Computed values

Q: What does HSE06 hybrid DFT give for Ag2BeSiO4 in I-4?
A: The calculated band gap is 2.6 eV.

Task: estimate the GW (G0W0@r²SCAN) result for ordered AlSb0.5As0.5 in No. 115 (start: r²SCAN).
Answer: calculated band gap 1.6 eV

Q: What does r2SCAN meta-GGA give for Ti6O11(OH)2 in No. 12?
A: The calculated band gap is 3.4 eV.

Task: estimate the r2SCAN meta-GGA result for CaGaH5 in No. 4.
Answer: calculated band gap 4.5 eV